Q: What does r2SCAN give for ordered Os4Al0.5Ga0.5 [P4/n] (periodic 2/2 multilayer)?
A: The electronic DOS in a window of about ±0.4 eV centered on the Fermi energy is 0.920 states/eV per atom.

Task: estimate the rev-vdW-DF2 result for MoTaO4 [P2/m].
Answer: net spin moment 0.50 μ_B/atom

Task: estimate the PBEsol result for Co4Pt2Cu3Ni3 [Pmm2] (periodic 1/1 multilayer).
Answer: average distance between Cu and its 12 nearest neighbours 2.539 angstrom

Task: estimate the PET-OMAD-S (machine-learned potential) result for IrSnPb [P4/nmm] (periodic 1/1 multilayer).
Answer: bulk modulus B_0 100 GPa

Task: estimate the MS2 result for HfGe2 [Cmcm].
Answer: calculated bandgap energy 0.00 eV
As measured, it has a band gap of 0 eV (a metal, no gap).

Task: estimate the mTASK result for Nb10CuAg [Cmmm] (periodic 2/2 multilayer).
Answer: electronic DOS in a window of about ±0.4 eV centered on the Fermi energy 0.889 states/eV per atom

Q: What does HSE06 give for Ca2LaScCu2Se6 [Pm] (1 + 1 superlattice)?
A: The ΔH_f is -1.67 eV per atom.

Q: What does GLLB-SC give for ordered PbSnTe0.5S0.5Se [Cm] (periodic 1/1 multilayer)?
A: The conduction-band effective mass is 0.23 m0.

Task: estimate the PET-MAD-S 1.6 (machine-learned potential) result for Pb5SnS6 [P4/mmm].
Answer: average volume per atom 26.5 Å³/atom

Q: What does LDA give for Pb2CdSnS4 [P2/m]?
A: The calculated bandgap energy is 0.00 eV.

Q: What does rVV10 give for a sheet of CaMgSbI (two layers, turned 180°, I over Ca)?
A: The E_vac − E_CBM is 3.75 eV.

Q: What does DD-RSH-CAM give for Pb2H2O2ClBr [P3m1]?
A: The median optical excitation energy is 8.085 eV.